## Ga3PSb2 [Imm2], -3.6% biaxial strain in the (010) plane
DFT (PBEsol) results
remark: without LO-TO splitting
ω_max(Γ): 360 1/cm

## hexagonal CW
DFT (r2SCAN) results
remark: without LO-TO splitting
ω_max(Γ): 618 1/cm